K22Si10O21 [P1]; HSE06; calculated minimum direct energy gap: 2.23 eV
Mg3Al2O6 (magnesium aluminum oxide) [C2/m]; r2SCAN; calculated minimum direct energy gap: 6.01 eV
Li6Mg3N4 (lithium magnesium nitride) [P3m1]; HSE06; calculated minimum direct energy gap: 2.10 eV
H3AsO3 (arsenious acid) [R3c]; HSE06; calculated minimum direct energy gap: 5.79 eV